First-principles data

Calculations on antisite barium on the scandium sublattice (Ba_Sc) in Ba2Sc2B4O11 (C2/c, no. 15) (site 4a at 0 0 0, in the growth that favours it most) with r2SCAN with HSE06 band edges (remark: further charges may be stable) yield a defect formation energy at mid-gap of 1.12 eV.

Calculations on interstitial Cu in Au2(Se2O5)(SeO3)2 (C2/c) (in equilibrium with the phases into which the crystal would decompose) with r2SCAN with HSE06 band edges (remark: further charges may be stable) yield a defect formation energy at mid-gap of 1.52 eV.